Q: What does r²SCAN give for an O atom (bonded to 4 In; 2.62 Å from the defect) at interstitial H (charge -1; as H on metal; nearest metals In at 1.9 Å, In at 2.0 Å, In at 2.6 Å, In at 3.2 Å and In at 3.5 Å) in amorphous In-Zn oxide (In:Zn = 1:1) (remark: such values missed their lab check; a learned potential made the glass; usually not the lowest form at this charge)?
A: The nuclear quadrupole coupling constant C_Q of ¹⁷O is -2.47 MHz and the asymmetry parameter η of the electric field gradient tensor is 0.68.

Task: estimate the PBEsol ΔSCF on r²SCAN+rVV10 geometries result for a C atom (bonded to H, O and 2 C) of intact adsorbed iPrOH on ZnO(10-10) (wurtzite), fluorinated, 11.9 F per square nanometre (adsorbed at an areal density of 0.75/nm²) (remark: its lab check passed, but had no case like this; the surface is metastable, as it has a lower form; a bond of the surface opens).
Answer: binding energy Eb of the carbon 1s level with respect to the vacuum level of the surface without adsorbates (calibrated to one measured line) 293.12 eV

Task: estimate the rev-vdW-DF2//r²SCAN+rVV10 result for the reaction O-Mn(EtCp)* + NH3 → O-Mn(NH2)* + EtCpH (co-reactant's ligand exchange; following O-H* + Mn(EtCp)2 → O-Mn(EtCp)* + EtCpH; the grafted Mn is bonded to one O and one OH of the surface) on α-cristobalite SiO2(101) with 4.9 single Si-OH groups per nm² (1.63 nm² supercell) (remark: r2SCAN+rVV10 missed its lab check on barriers; a lower path may exist; other bonds change too).
Answer: Ea,rev (from adsorbed products) 1.47 eV

Q: What does r²SCAN give for the Ba(Hf)-Si(Hf) complex in monoclinic HfO2 in #14 (charge state -2)?
A: The Bader charge of one O atom 3.2 Å from the defect center (higher value of the 2 types at that distance) is -1.33 e, the Bader charge of one O atom 3.3 Å from the defect center is -1.33 e, the Bader charge of one O atom 3.4 Å from the defect center is -1.29 e, the Bader charge of one O atom 3.5 Å from the defect center (lower value of the 2 types at that distance) is -1.48 e, the Bader charge of one O atom 3.5 Å from the defect center (higher value of the 2 types at that distance) is -1.28 e and the Bader charge of one O atom 3.6 Å from the defect center is -1.28 e.

Task: estimate the DD-PBE0 on HSE06 geometries result for the F(O)-H(i) complex in tetragonal ZrSiO4 in #141 (charge +1, spin 1/2, about C1 symmetry, nucleus: Zr with 7 O at 2.12 to 2.49 Å and 1 F at 2.35 Å, with the most spin) (remark: not checked against measurements; this charge is never the stable one).
Answer: quadrupole interaction constant eQV_zz/h for zirconium-91 54.3 MHz

Q: What does rev-vdW-DF2//r²SCAN+rVV10 give for the etch step (*Si)3SiBr + H2O(g) → (*Si)2SiBr(OH) + *SiH (H2O breaking the Si-Si back bond) on Si(111) surface with each topmost Si atom bonded to one Br atom (cell area 1.15 nm²) (remark: r2SCAN+rVV10 missed its lab check on barriers; a higher saddle may lie on the way)?
A: The activation energy from the adsorbed state is 2.67 eV and the ΔE‡_overall (maximum of Ej − Ei with state j after state i) is 2.67 eV.

Q: What does DD-RSH-CAM give for the Al(i) defect in cubic MgZn7Se8 in #216 (ordered alloy) (remark: a lower state may be missing; the guest may have taken a host atom's site; this method missed its lab check)?
A: The (3+/+) level relative to the valence band maximum is 2.18 eV and the (3+/+) level's depth below the conduction band minimum is 1.03 eV.

Task: estimate the r²SCAN+rVV10 result for a slab of Pca2_1 Hf0.5Zr0.5O2(111) in contact on both sides with the (111) surface of short-circuited rhodium electrodes (6 cation planes thick, ordered alloy, fcc Rh strained to fit the film, abrupt single-domain model, polarization counted from cubic fluorite, with 1/2 O removed and 1/2 N added for each outermost cation at its top interface, polarized away from the top interface, at the interface that the polarization points away from) (remark: not checked against measurements).
Answer: distance between the film's outermost cation plane and the first electrode plane 2.72 Å, corrugation of the electrode plane nearest the film 0.23 Å, Bader charge summed over the near half of the electrode, per interface area 1.31 e/nm², average Bader charge per N atom in the film's outermost N layer -1.18 e, average Bader charge per O atom in the film's outermost O layer -1.27 e and z(outermost N) − z(outermost cations) in the film (z pointing outward) 1.46 Å

Q: What does DD-RSH-CAM give for the Pd(i) defect in rhombohedral InSe (remark: a lower state may be missing; this method missed its lab check on levels)?
A: The E_ZPL (electron capture, initial charge +1) is 1.23 eV, the relaxation energy E_rel (electron capture, initial charge +1) is 0.14 eV, the mean energy of the phonons coupled to electron capture by a center of charge +1 is 24 meV, the lower bound on the HR factor for electron capture at charge +1 is 5.8, the classical CC-diagram barrier to nonradiative electron trapping by a defect of charge +1 is 2.14 eV and the emission maximum assuming radiative electron capture by a center of charge +1 is 1.09 eV.

Q: What does LAK with a full core hole on r²SCAN geometries give for an O atom (neighbours Zn at 2.00 Å (which has 4 O), Zn at 2.00 Å (5 O), In at 2.08 Å (5 O), Ga at 2.15 Å (5 O)) in In-Ga-Zn oxide (amorphous, 1:1:4 metal atomic ratio) (pristine, quenched model 6, 1 eV broadening, energies calibrated against the measured ZnO peak) (remark: not checked against measurements; a learned potential made the glass)?
A: The O K-edge σ_abs at peak 1 of 2 is 0.97 Mb and the oxygen K-edge photoabsorption cross section at peak 2 of 2 is 0.56 Mb.

Task: estimate the PBE0-D3(BJ)/SMD//B3LYP-D4 result for the H2SO5-induced oxidation in water of the Ge–Si linkage in a GeH3–SiH3 cluster representing SiGe (one-step oxidation mechanism, with 3 additional explicit waters, etchant as a preformed complex at 1 M) (remark: this method missed its lab check; the change with temperature is unreliable; ωB97M-V's barriers for Ge and SiGe are far above those from measured etch rates).
Answer: log10 of the Eyring rate constant per bond (s⁻¹) at 80 °C and 1 M preassociated etchant -5.5 and log10 of the Eyring rate constant per bond (s⁻¹) at 130 °C and 1 M preassociated etchant -4.3

Task: estimate the HSE06-D3//r²SCAN+rVV10 result for H2O2 adsorbed on bare GaAs(110) (coverage 0.74 per nm², reacted: split into OH2 (on Ga) and O (on As and Ga), 1 O-O and 1 O-H bonds opened and 1 O-H bond formed) (remark: the same calculation in r2SCAN+rVV10 missed its lab check; other products may be lower).
Answer: energy change on reactive adsorption of the gas-phase molecule (negative if exothermic) -3.48 eV